Simulation summary

Task: estimate the RPBE ΔSCF on r2SCAN+rVV10 geometries result for a Pt atom (bonded to 4 C, and to 2 Ru and Al of the surface) of intact adsorbed Pt(MeCp)Me3 on bare RuAl(110) (coverage 1.00 per nm²) (remark: not checked against measurements; partly dissociated, with a bond stretched by over 18%; at best metastable, as a reacted form is lower; less sure for a transition metal in a compound).
Answer: core-level Pt 4f7/2 binding-energy shift (relative to Pt bonded to 8 C in gaseous Pt(MeCp)Me3, after adding the adsorbate-free surface's work function) -1.89 eV